First-principles data

| Formula | Symmetry | System | Theory | Remark | Result |
|---|---|---|---|---|---|
| second intermediate in the aqueous cleavage of the Ge-O bond of GeF3-OSi(OH)3 (a cluster model of a silicate of Ge) by HCl | - | 3 further explicit waters, etchant at 1 mol/L, its parts already together, associative path; at this point: adduct | B3LYP-D4/C-PCM | - | interatomic distance r(Ge-O) for the bond to the departing group 1.834 Å; new-bond length d(Ge–Cl) 2.270 Å; entering group–reaction centre–leaving group bond angle 93 degrees |
| aqueous reaction of the H2PO4⁻ ion with BF2-OSi(OH)3 (a model cluster for borosilicate glass) that breaks the B–O bond | - | 3 further explicit waters, etchant at 1 mol/L, associative path | ωB97M-V/SMD//B3LYP-D4 | this method missed its lab check; no saddle was found, so a constrained structure stands in for it | Gibbs free energy change at 25 °C from the separated reactants to transition state 1 (B-O bond-forming step) 9.6 kJ mol⁻¹; ΔG(separated reactants → TS2) for B–O bond cleavage with 2 transfers of H at 25 °C 10.7 kJ mol⁻¹ |
| beta-Ga2O3 | C2/m | Zr on Ga's site next to a vacancy of Ga, charge -2, on the Ga site with 4 O at 1.84 to 1.87 Å, atom: O with 2 Ga at 1.96 Å and 1 Zr at 2.05 Å, 2.0 Å from the defect | r2SCAN | - | ground-state partial charge on oxygen from Bader analysis -1.31 e; Bader charge difference Δq of O (defective minus pristine crystal) -0.01 e |
| hydroxylated (101) face of α-cristobalite SiO2 with 4.9 OH nm⁻² present as single silanols | - | band of the bend of OH bonded to Si (mixed with the Si-O stretch of OH bonded to Si; motion of the slab's own bonds; the lower in wavenumber of 2 such; one mode per cell) at the reacting site before the step O-SiMe3* + MoO2Cl2 → O-MoO2Cl* + SiMe3Cl (earlier: SiMe3(NMe2) binds at O-H and loses NMe2 as HNMe2), 1.6 nm² cell | r²SCAN+rVV10 | not checked against measurements | infrared intensity per cell for polarization perpendicular to the surface 0.4 km/mol |
| Ti3SiC2 | P6_3/mmc | diffusion of interstitial iron | RPBE on r²SCAN geometries | not checked against measurements | E_m in the (001) plane 0.55 eV; upper bound on the 3D migration barrier 5.57 eV; transition-state solution energy of Fe, highest saddle, vs. elemental bulk Fe 1.47 eV |
| α-AlF3(01-12) + 1 AlF3 | - | ligand transfer F* + Zn(acac)2 → acac* + ZnF(acac), which hands acac to the added Al atom (originally bonded to 5 F), 1.92 nm² cell | r²SCAN+rVV10 | the product has a lower form | r(O–Al) for the newly formed bond, product 1.79 Å |
| tetragonal (P42/nmc) ZrO2 with Ca on 6.25% of the cation sites and Mo on 6.25% of the cation sites | - | stress-free, one quasi-random Zr28Ca2Mo2O64 cell | PBEsol | the same calculation in r2SCAN+rVV10 missed its lab check | total energy relative to the ferroelectric orthorhombic phase (Pca21) -15.6 meV per formula unit |
| theta-Al2O3 | - | hydrogen–hafnium defect pair (H_i–Hf_Al), charge -2, Cs symmetry, local vibrational mode: the 3rd highest of 3 | RPBE at r²SCAN's lattice | - | harmonic frequency calculated in the 100-atom host supercell with one k-point 1275 1/cm |
| w-AlN | - | boron interstitial (B_i), charge +1 | r²SCAN + T-matrix | not checked against measurements; the defect's scattering is probably a little low; a charged defect's resonance can depend on the cell's size | lowest phonon resonance frequency (sharp or broad resonance) in the scattering phase shifts 5.4 THz |
| 4H-SiC | - | scandium–oxygen defect pair (Sc_Si–O_C), in its lowest form at each charge | HSE06 | not checked against measurements | relaxation volume of the defect with charge -1, electron chemical potential at the VBM 11.1 Å3; relaxation volume ΔV_rel of the -1 charge state, Fermi energy at the conduction band edge 10.8 Å3; change in formation energy per unit tensile biaxial strain in the (001) plane for charge state -1 with the Fermi level at the valence band maximum -172 meV/%; strain derivative of the defect formation energy for uniaxial stress along [100] (tensile strain positive), charge state -1, E_F at the VBM, minimum over defect orientations -90 meV/%; max. dE_f/dε over orientations (uniaxial stress ∥ [100], tensile ε > 0, q = -1, E_F = E_VBM) -25 meV/% |
| hafnon (HfSiO4) | - | iron on the hafnium site (Fe_Hf), net spin 7 μB at charge +1 and 6 μB at charge 0, in a metastable form at charge +1 | HISS | the spin is unsure; from an extrapolated curve; such values missed their lab check | Franck–Condon relaxation energy in charge state +1 after a vertical transition from charge state 0 1.38 eV; S_HR in charge state +1, from the geometry of charge state 0 39 |
| hydrogen-covered GaN(0001) | - | neutral As atom on N's site, H on three top atoms in four, 1.05 nm² cell | r²SCAN+rVV10 | includes a rearrangement of the surface | q_Bader(As), fourth atomic layer -1.08 e |
| monoclinic ZrO2 | P21/c | As on O's site, threefold O site, charge +5, As relaxed off the site, like an interstitial beside a vacancy, no free-carrier scattering, averaged over directions | PBEsol (partly with r²SCAN force constants) + T-matrix and Boltzmann transport | the same calculation in r2SCAN missed its lab check on dopants that give free carriers; the defect's scattering is probably a little low; the host's anharmonic force constants fit less well than usual | defect concentration for a 10% reduction in lattice thermal conductivity at 300 K 1.5e+19 cm⁻³; defect concentration for a 50% reduction in lattice thermal conductivity at 300 K 2.3e+20 cm⁻³ |
| a single Ti adatom on Re(0001) | - | - | transition-state theory on RPBE with r²SCAN+rVV10's prefactor | the same calculation in r2SCAN+rVV10 missed its lab check on barriers | per-path rate constant for hopping in the lowest-barrier direction at 25 °C 1.2e+09 s⁻¹; per-path rate constant for hopping in the lowest-barrier direction at 100 °C 5.3e+09 s⁻¹; per-path rate constant for hopping in the lowest-barrier direction at 250 °C 3e+10 s⁻¹; per-path rate constant for hopping in the lowest-barrier direction at 400 °C 7.9e+10 s⁻¹ |
| tetragonal rutile SnO2 | - | Re dopant on a Sn site, charge +2, spin 1/2, about D2h symmetry, nucleus: O with 3 Sn at 2.06 to 2.07 Å, 3.61 Å from the atom with the most spin, mean of 4 alike | r²SCAN on HSE06 geometries | - | ¹⁷O nuclear quadrupole coupling e²Qq/h 6.46 MHz; Voronoi atomic spin population ρ 0.001 electrons |
| Ta2N | P-31m | vacancy-mediated migration of hafnium, on Ta's site, paired with a vacancy of Ta | RPBE on r²SCAN geometries | not checked against measurements | E_b(solute–vacancy), with E_b > 0 for attraction 0.03 eV |